Relaxed structures from a DFT study of interstitial Na at the Si core of the Lomer edge dislocation in SiC (F-43m)

They can include metastable forms and reference structures, such as a clean host or a free molecule. Learned potentials proposed many of the starting structures, and made any amorphous part.

The defect in the dipole's cell (C280NaSi280, charge +1), relaxed in r2SCAN:
561
Lattice="15.3561 -15.482 -1.5404 15.3562 15.482 1.5401 0 0 12.3218" pbc="T T T"
Si 15.3 -13.822 0
C 13.909 -12.652 0
C 16.951 -12.724 0
Si 15.745 -9.396 0.001
Si 18.823 -9.434 0.002
Si 12.737 -9.321 0
Si 9.729 -9.209 0
C 14.276 -8.265 0
C 17.311 -8.302 0
C 20.426 -8.343 0.002
C 8.187 -8.195 0
C 11.27 -8.208 0
Si 6.645 -5.17 0
Si 9.729 -5.17 0
Si 12.741 -5.08 0
Si 15.736 -4.992 0
Si 18.823 -4.947 0
Si 21.967 -4.875 0
Si 25.12 -4.876 0
C 8.187 -4.183 0
C 5.173 -4.067 0
C 11.201 -4.066 0
C 14.168 -3.911 0
C 17.217 -3.861 0
C 20.341 -3.79 0
C 26.746 -3.79 0
C 23.543 -3.691 0
Si 6.988 -1.155 0
Si 9.386 -1.154 0
Si 4.148 -0.701 0
Si 12.226 -0.7 0
Si 1.109 -0.591 0
Si 15.265 -0.59 0
Si 18.362 -0.518 0
Si 28.724 -0.518 0
Si 21.553 -0.365 0
Si 25.534 -0.365 0
C 15.06 -14.908 1.54
Si 14.07 -11.565 1.541
Si 17.116 -11.63 1.542
C 18.753 -10.554 1.542
C 15.661 -10.488 1.541
C 12.676 -10.374 1.54
Si 8.187 -7.187 1.541
Si 11.274 -7.19 1.541
Si 14.289 -7.199 1.541
Si 17.325 -7.191 1.541
Si 20.433 -7.195 1.543
Si 23.544 -7.199 1.542
C 6.64 -6.179 1.542
C 9.735 -6.179 1.542
C 12.779 -6.121 1.542
C 15.788 -6.083 1.541
C 18.866 -6.072 1.541
C 21.988 -6.031 1.541
Si 11.141 -3.04 1.55
Si 14.052 -2.831 1.542
Si 17.103 -2.761 1.541
Si 20.259 -2.666 1.541
Si 26.828 -2.666 1.54
Si 23.543 -2.535 1.54
C 3.922 -1.77 1.544
C 12.452 -1.769 1.544
C 15.47 -1.674 1.541
C 18.563 -1.613 1.541
C 28.524 -1.613 1.54
C 21.773 -1.48 1.54
C 25.314 -1.48 1.54
Si 3.012 1.593 1.542
Si 13.362 1.594 1.543
Si 16.43 1.66 1.541
Si 19.444 1.757 1.54
Si 27.643 1.757 1.54
Si 22.256 2.085 1.54
Si 24.831 2.085 1.54
C 4.729 2.668 1.542
C 11.645 2.668 1.543
C 14.78 2.758 1.54
C 17.822 2.829 1.54
C 20.703 3.048 1.54
C 26.384 3.048 1.54
C 23.544 3.322 1.54
Si 6.614 5.967 1.547
Si 9.762 5.968 1.547
Si 12.908 6.048 1.542
Si 15.986 6.086 1.541
Si 18.994 6.161 1.541
Si 22.002 6.273 1.54
C 8.188 7.119 1.542
C 11.305 7.139 1.543
C 14.42 7.18 1.541
C 17.455 7.217 1.541
C 20.461 7.274 1.54
Si 18.989 10.402 1.54
Si 12.908 10.535 1.541
Si 15.994 10.49 1.54
C 14.513 11.621 1.541
C 17.562 11.571 1.54
Si 8.187 -3.203 1.554
Si 5.233 -3.04 1.55
C 6.762 -2.083 1.561
C 9.612 -2.082 1.562
Si 6.109 1.433 1.583
Si 10.263 1.435 1.583
C 8.191 2.521 1.571
Si 15.308 -13.822 3.081
C 13.914 -12.653 3.08
C 16.966 -12.725 3.08
Si 15.746 -9.397 3.081
Si 18.824 -9.435 3.083
Si 12.737 -9.321 3.081
Si 9.729 -9.21 3.081
C 14.276 -8.265 3.081
C 17.312 -8.302 3.081
C 20.429 -8.346 3.083
C 8.187 -8.197 3.081
C 11.27 -8.209 3.081
Si 6.645 -5.172 3.086
Si 9.729 -5.172 3.086
Si 12.741 -5.08 3.085
Si 15.736 -4.991 3.081
Si 18.822 -4.946 3.081
Si 21.967 -4.875 3.081
Si 25.12 -4.875 3.081
C 8.187 -4.19 3.091
C 5.172 -4.07 3.089
C 11.202 -4.07 3.088
C 14.167 -3.911 3.082
C 17.217 -3.86 3.081
C 20.34 -3.789 3.081
C 26.747 -3.789 3.081
C 23.543 -3.69 3.081
Si 7.032 -1.041 3.082
Si 9.342 -1.041 3.082
Si 4.154 -0.692 3.088
Si 12.22 -0.691 3.088
Si 1.113 -0.588 3.082
Si 15.262 -0.587 3.082
Si 18.361 -0.517 3.081
Si 28.726 -0.517 3.081
Si 21.553 -0.365 3.081
Si 25.534 -0.365 3.081
C 5.87 0.362 3.095
C 10.504 0.363 3.095
C 2.787 0.51 3.081
C 13.587 0.511 3.081
C 16.671 0.574 3.081
C 19.764 0.672 3.081
C 27.323 0.672 3.081
C 22.726 1.069 3.081
C 24.361 1.068 3.08
Si 8.189 3.621 3.104
Si 4.896 3.776 3.09
Si 11.479 3.776 3.09
Si 14.615 3.852 3.082
Si 17.661 3.917 3.081
Si 20.61 4.099 3.081
Si 26.477 4.099 3.08
Si 23.544 4.286 3.08
C 6.588 4.8 3.086
C 9.788 4.8 3.086
C 12.978 4.928 3.082
C 16.07 4.993 3.081
C 19.055 5.107 3.081
C 22.014 5.269 3.081
C 25.074 5.269 3.08
Si 11.298 8.287 3.083
Si 14.406 8.291 3.082
Si 17.442 8.283 3.081
Si 20.457 8.291 3.081
C 12.865 9.41 3.082
C 15.942 9.399 3.081
C 18.951 9.361 3.082
C 9.743 9.451 3.081
Si 14.628 12.721 3.081
Si 17.678 12.651 3.082
C 16.26 13.808 3.081
C 15.064 -14.907 4.621
Si 14.072 -11.565 4.621
Si 17.121 -11.631 4.621
C 18.758 -10.558 4.621
C 15.664 -10.49 4.621
C 12.677 -10.376 4.621
Si 8.187 -7.189 4.622
Si 11.274 -7.192 4.622
Si 14.289 -7.199 4.622
Si 17.325 -7.19 4.621
Si 20.433 -7.195 4.621
Si 23.543 -7.2 4.621
C 6.639 -6.182 4.624
C 9.735 -6.182 4.624
C 12.779 -6.123 4.623
C 15.788 -6.083 4.621
C 18.866 -6.071 4.621
C 21.988 -6.031 4.621
Si 8.187 -3.178 4.623
Si 5.247 -3.021 4.623
Si 11.127 -3.021 4.623
Si 14.048 -2.828 4.623
Si 17.101 -2.76 4.621
Si 20.259 -2.665 4.621
Si 26.829 -2.665 4.621
Si 23.543 -2.535 4.621
C 6.77 -2.049 4.62
C 9.604 -2.049 4.62
C 3.923 -1.766 4.624
C 12.451 -1.765 4.624
C 15.468 -1.673 4.621
C 18.561 -1.612 4.621
C 28.525 -1.612 4.621
C 21.773 -1.48 4.621
C 25.314 -1.48 4.621
Si 6.228 1.44 4.627
Si 10.146 1.44 4.628
Si 3.04 1.597 4.622
Si 13.335 1.597 4.622
Si 16.422 1.66 4.621
Si 19.441 1.757 4.621
Si 27.646 1.757 4.621
Si 22.255 2.085 4.621
Si 24.832 2.085 4.621
C 8.188 2.418 4.62
C 4.776 2.658 4.621
C 11.599 2.658 4.621
C 14.765 2.757 4.621
C 17.817 2.829 4.621
C 20.701 3.048 4.621
C 26.386 3.047 4.621
C 23.544 3.322 4.621
Si 6.617 5.959 4.625
Si 9.758 5.96 4.625
Si 12.906 6.046 4.623
Si 15.985 6.085 4.622
Si 18.994 6.161 4.621
Si 22.002 6.272 4.621
C 8.187 7.117 4.622
C 11.302 7.137 4.623
C 14.419 7.18 4.622
C 17.455 7.216 4.621
C 20.46 7.273 4.621
Si 18.989 10.401 4.625
Si 12.909 10.536 4.622
Si 15.995 10.49 4.622
C 14.514 11.621 4.621
C 17.563 11.571 4.622
Si 15.308 -13.822 6.161
C 13.914 -12.653 6.161
C 16.966 -12.725 6.161
Si 15.747 -9.397 6.161
Si 18.825 -9.436 6.159
Si 12.738 -9.323 6.161
Si 9.729 -9.211 6.161
C 14.277 -8.267 6.161
C 17.312 -8.302 6.16
C 20.429 -8.346 6.159
C 8.187 -8.199 6.161
C 11.271 -8.211 6.161
Si 6.648 -5.166 6.161
Si 9.726 -5.166 6.161
Si 12.737 -5.076 6.161
Si 15.735 -4.991 6.161
Si 18.821 -4.946 6.161
Si 21.966 -4.875 6.161
Si 25.12 -4.875 6.161
C 8.187 -4.178 6.161
C 5.178 -4.061 6.161
C 11.196 -4.061 6.161
C 14.167 -3.91 6.161
C 17.216 -3.86 6.161
C 20.34 -3.789 6.161
C 26.747 -3.789 6.161
C 23.543 -3.69 6.161
Si 7.037 -1.039 6.161
Si 9.338 -1.039 6.161
Si 4.17 -0.681 6.161
Si 12.204 -0.68 6.161
Si 1.119 -0.586 6.161
Si 15.256 -0.586 6.161
Si 18.359 -0.517 6.161
Si 28.728 -0.517 6.161
Si 21.552 -0.364 6.161
Si 25.535 -0.365 6.161
C 5.896 0.377 6.161
C 10.478 0.377 6.161
C 2.796 0.513 6.161
C 13.579 0.514 6.161
C 16.666 0.575 6.161
C 19.763 0.672 6.161
C 27.324 0.672 6.161
C 22.725 1.069 6.161
C 24.361 1.068 6.161
Si 8.188 3.586 6.161
Si 4.905 3.768 6.161
Si 11.47 3.768 6.161
Si 14.61 3.851 6.161
Si 17.659 3.916 6.161
Si 20.609 4.098 6.161
Si 26.478 4.098 6.161
Si 23.544 4.286 6.161
C 6.595 4.789 6.161
C 9.78 4.789 6.161
C 12.972 4.924 6.161
C 16.067 4.992 6.161
C 19.054 5.106 6.161
C 22.013 5.268 6.161
C 25.074 5.268 6.161
Si 11.298 8.287 6.161
Si 14.406 8.291 6.161
Si 17.442 8.283 6.162
Si 20.457 8.29 6.163
C 12.865 9.411 6.161
C 15.943 9.399 6.161
C 18.951 9.359 6.163
C 9.743 9.451 6.161
Si 14.63 12.722 6.162
Si 17.683 12.654 6.163
C 16.263 13.809 6.162
C 15.06 -14.908 7.701
Si 14.07 -11.565 7.701
Si 17.116 -11.63 7.7
C 18.753 -10.554 7.699
C 15.661 -10.489 7.701
C 12.676 -10.375 7.701
Si 8.187 -7.189 7.7
Si 11.274 -7.192 7.7
Si 14.289 -7.199 7.7
Si 17.325 -7.191 7.7
Si 20.433 -7.195 7.699
Si 23.544 -7.199 7.699
C 6.639 -6.182 7.698
C 9.735 -6.182 7.698
C 12.779 -6.123 7.699
C 15.788 -6.083 7.701
C 18.866 -6.072 7.7
C 21.988 -6.031 7.7
Si 8.187 -3.178 7.699
Si 5.247 -3.021 7.699
Si 11.127 -3.021 7.7
Si 14.048 -2.828 7.699
Si 17.101 -2.76 7.701
Si 20.259 -2.665 7.701
Si 26.828 -2.666 7.701
Si 23.543 -2.535 7.701
C 6.77 -2.049 7.702
C 9.604 -2.049 7.702
C 3.923 -1.766 7.698
C 12.451 -1.765 7.698
C 15.468 -1.673 7.701
C 18.562 -1.612 7.701
C 28.525 -1.612 7.701
C 21.773 -1.48 7.701
C 25.314 -1.48 7.701
Si 6.228 1.44 7.694
Si 10.146 1.441 7.695
Si 3.04 1.597 7.7
Si 13.335 1.597 7.7
Si 16.422 1.66 7.701
Si 19.441 1.757 7.701
Si 27.646 1.757 7.701
Si 22.255 2.085 7.701
Si 24.832 2.085 7.701
C 8.188 2.418 7.702
C 4.776 2.658 7.701
C 11.599 2.658 7.701
C 14.765 2.757 7.701
C 17.817 2.829 7.701
C 20.701 3.048 7.701
C 26.386 3.048 7.701
C 23.544 3.322 7.701
Si 6.617 5.959 7.697
Si 9.758 5.96 7.697
Si 12.906 6.046 7.699
Si 15.984 6.084 7.701
Si 18.993 6.159 7.701
Si 22.002 6.271 7.701
C 8.187 7.117 7.7
C 11.302 7.137 7.699
C 14.419 7.179 7.701
C 17.454 7.215 7.701
C 20.46 7.27 7.701
Si 18.994 10.406 7.701
Si 12.909 10.536 7.701
Si 15.996 10.491 7.701
C 14.515 11.622 7.701
C 17.564 11.571 7.701
Si 15.3 -13.823 9.241
C 13.909 -12.653 9.242
C 16.951 -12.724 9.242
Si 15.745 -9.396 9.241
Si 18.823 -9.434 9.24
Si 12.737 -9.321 9.241
Si 9.729 -9.21 9.241
C 14.276 -8.265 9.241
C 17.311 -8.302 9.241
C 20.427 -8.343 9.239
C 8.187 -8.196 9.241
C 11.27 -8.209 9.241
Si 6.645 -5.172 9.236
Si 9.729 -5.172 9.236
Si 12.741 -5.08 9.238
Si 15.736 -4.992 9.241
Si 18.822 -4.946 9.241
Si 21.967 -4.875 9.241
Si 25.12 -4.876 9.241
C 8.187 -4.19 9.231
C 5.172 -4.07 9.234
C 11.202 -4.07 9.234
C 14.168 -3.911 9.24
C 17.217 -3.861 9.241
C 20.34 -3.79 9.241
C 26.747 -3.79 9.241
C 23.543 -3.691 9.241
Si 7.032 -1.041 9.241
Si 9.342 -1.041 9.241
Si 4.154 -0.692 9.234
Si 12.22 -0.691 9.234
Si 1.113 -0.588 9.24
Si 15.262 -0.588 9.24
Si 18.361 -0.517 9.241
Si 28.726 -0.517 9.241
Si 21.553 -0.365 9.241
Si 25.534 -0.365 9.241
C 5.87 0.362 9.227
C 10.504 0.363 9.227
C 2.787 0.51 9.241
C 13.587 0.511 9.241
C 16.671 0.574 9.241
C 19.764 0.672 9.242
C 27.323 0.672 9.241
C 22.726 1.068 9.241
C 24.361 1.068 9.241
Si 8.189 3.62 9.217
Si 4.896 3.776 9.232
Si 11.479 3.776 9.232
Si 14.615 3.852 9.24
Si 17.661 3.917 9.241
Si 20.61 4.098 9.242
Si 26.477 4.098 9.242
Si 23.544 4.286 9.242
C 6.588 4.8 9.236
C 9.788 4.8 9.236
C 12.978 4.928 9.24
C 16.07 4.993 9.241
C 19.055 5.107 9.242
C 22.013 5.268 9.242
C 25.074 5.268 9.242
Si 11.298 8.287 9.239
Si 14.406 8.291 9.241
Si 17.442 8.283 9.24
Si 20.457 8.29 9.24
C 12.865 9.41 9.241
C 15.942 9.398 9.241
C 18.951 9.359 9.239
C 9.743 9.451 9.241
Si 14.63 12.722 9.241
Si 17.683 12.654 9.239
C 16.263 13.809 9.241
Si 6.109 1.433 10.739
Si 10.264 1.435 10.739
C 15.059 -14.908 10.782
Si 14.068 -11.565 10.782
Si 17.112 -11.63 10.782
C 18.752 -10.553 10.782
C 15.659 -10.487 10.782
C 12.675 -10.374 10.782
Si 8.187 -7.187 10.781
Si 11.274 -7.19 10.781
Si 14.289 -7.199 10.781
Si 17.325 -7.191 10.782
Si 20.433 -7.195 10.782
Si 23.544 -7.199 10.782
C 6.64 -6.179 10.781
C 9.735 -6.179 10.781
C 12.779 -6.121 10.781
C 15.788 -6.083 10.781
C 18.866 -6.072 10.782
C 21.988 -6.032 10.782
Si 8.187 -3.203 10.769
Si 5.233 -3.04 10.772
Si 11.141 -3.04 10.772
Si 14.052 -2.831 10.78
Si 17.103 -2.761 10.781
Si 20.259 -2.666 10.782
Si 26.828 -2.666 10.781
Si 23.543 -2.535 10.782
C 6.762 -2.083 10.761
C 9.612 -2.082 10.761
C 3.922 -1.77 10.778
C 12.452 -1.769 10.778
C 15.47 -1.674 10.781
C 18.563 -1.613 10.782
C 28.524 -1.613 10.781
C 21.773 -1.48 10.782
C 25.314 -1.48 10.782
Si 3.012 1.593 10.78
Si 13.362 1.594 10.78
Si 16.43 1.66 10.782
Si 19.444 1.757 10.782
Si 27.643 1.757 10.782
Si 22.256 2.085 10.782
Si 24.831 2.085 10.782
C 8.191 2.521 10.751
C 4.729 2.668 10.779
C 11.645 2.668 10.78
C 14.78 2.758 10.782
C 17.822 2.829 10.782
C 20.703 3.048 10.782
C 26.384 3.048 10.782
C 23.544 3.322 10.782
Si 6.614 5.967 10.775
Si 9.762 5.968 10.775
Si 12.908 6.048 10.78
Si 15.986 6.086 10.781
Si 18.994 6.161 10.781
Si 22.002 6.272 10.781
C 8.188 7.119 10.78
C 11.305 7.139 10.779
C 14.42 7.18 10.781
C 17.455 7.217 10.781
C 20.461 7.273 10.781
Si 18.989 10.401 10.778
Si 12.909 10.536 10.781
Si 15.995 10.49 10.781
C 14.514 11.621 10.781
C 17.563 11.571 10.78
C 5.897 0.351 12.322
C 10.476 0.352 12.322
C 2.788 0.509 12.322
C 13.586 0.51 12.322
C 16.671 0.574 12.322
C 19.765 0.672 12.322
C 27.322 0.672 12.322
Na 8.186 1.02 12.322
C 22.726 1.068 12.322
C 24.361 1.068 12.322
Si 8.189 3.686 12.322
Si 4.89 3.775 12.322
Si 11.485 3.775 12.322
Si 14.619 3.852 12.322
Si 17.663 3.917 12.322
Si 20.611 4.099 12.322
Si 26.476 4.099 12.322
Si 23.544 4.286 12.322
C 6.581 4.813 12.322
C 9.796 4.814 12.322
C 12.979 4.929 12.322
C 16.072 4.994 12.322
C 19.056 5.108 12.322
C 22.014 5.269 12.322
C 25.073 5.269 12.322
Si 11.298 8.287 12.322
Si 14.406 8.291 12.322
Si 17.442 8.283 12.322
Si 20.457 8.291 12.321
C 12.865 9.41 12.322
C 15.942 9.399 12.322
C 18.951 9.361 12.321
C 9.743 9.45 12.322
Si 14.628 12.721 12.322
Si 17.678 12.651 12.321
C 16.26 13.807 12.321
